* free-standing α-PbO2-type (Pbcn) TiO2(100) slab with 6 cation layers, indexed on a 4.5 × 5.5 × 4.9 Å cell, with 1 H2O taken up on each face per 27 Å² cell: r²SCAN+rVV10 (remark: not checked against measurements) spacing between cation layers 1 and 2 (counted from the surface, mean of both faces) 2.266 Å, spacing between cation layers 2 and 3 (counted from the surface, mean of both faces) 2.260 Å, spacing between cation layers 3 and 4 (counted from the surface, mean of both faces) 2.265 Å
* freestanding (001)-oriented HfO2 thin film 6 cation layers thick, cut from the ferroelectric orthorhombic Pca2_1 phase, polar axis c, with 3 H2O taken up on each face per 26 Å² cell, faces named by its polarization as cut: r²SCAN+rVV10 (remark: not checked against measurements; the film left that phase as it relaxed, and what it became depends on the search) spacing between cation layers 1 and 2 (counted from the polarization's positive face) 2.777 Å, spacing between cation layers 2 and 3 (counted from the polarization's positive face) 2.323 Å, spacing between cation layers 3 and 4 (counted from the polarization's positive face) 2.811 Å, spacing between cation layers 4 and 5 (counted from the polarization's positive face) 2.326 Å, spacing between cation layers 5 and 6 (counted from the polarization's positive face) 2.777 Å
* unsupported 6-cation-layer slab model of the rutile (P42/mnm) GeO2 (101) surface, 2×1 cell, with 2 × (O replaced by NH) on each face per 46 Å² cell: r²SCAN+rVV10 (remark: not checked against measurements) spacing between cation layers 1 and 2 (counted from the surface, mean of both faces) 2.507 Å, spacing between cation layers 2 and 3 (counted from the surface, mean of both faces) 2.417 Å, spacing between cation layers 3 and 4 (counted from the surface, mean of both faces) 2.407 Å
* unsupported 5-cation-layer Hf0.5Zr0.5O2 (111) slab cleaved from the centrosymmetric orthorhombic Pbcn phase, indexed on a 4.9 × 5.7 × 5.2 Å cell, Hf and Zr in alternate planes, in-plane lattice relaxed, with areas as cut, bare: r²SCAN+rVV10 (remark: not checked against measurements; the film left that phase as it relaxed, and what it became depends on the search) spacing between cation layers 1 and 2 (counted from the surface, mean of both faces) 3.497 Å, spacing between cation layers 2 and 3 (counted from the surface, mean of both faces) 3.508 Å